Simulation summary

HfRh3 [Pm-3m], at 15 GPa by PET-OMat-S (machine-learned potential) => lowest zone-center optical phonon frequency (negative if imaginary) 148.6 cm^-1
NiAg3 [P4/mmm, no. 123], uniaxial [110] strain of -1% by EAM (force field) => lowest zone-center optical phonon frequency (negative if imaginary) 81.70 cm^-1